| Compound | Symmetry | Case | Functional | Remark | Phonon frequency (below which 50% of the heat is carried) [THz] | Phonon mean free path (below which 50% of the heat is carried) [nm] |
|---|---|---|---|---|---|---|
| wurtzite AlN | P63mc | substitutional C on the N site, defect charge +5, off-center C resembling an interstitial next to a vacancy, scattering by free carriers excluded, 1e20 defects per cm³, at 300 K within the RTA | PBEsol (partly with r²SCAN force constants) + T-matrix and Boltzmann transport | the same calculation in r2SCAN missed its lab check on dopants that give free carriers; the defect's scattering is probably a little low | 2.4 | 540 |
| zinc-blende GeSi | F-43m | substitutional Au on the Ge site, single-mode RTA at T = 300 K, ordered approximant, net defect charge +1 e, 1×10²⁶ defects/m³, e-ph scattering omitted | HSE06 (partly with r²SCAN force constants) + T-matrix and Boltzmann transport | the same calculation in r2SCAN missed its lab check on dopants that give free carriers; rough, as its electronic state depends on the k-points; the real, disordered material conducts heat much less well; rough, as an atom is too loosely held to be harmonic; the force constants are rough | 3.5 | 26 |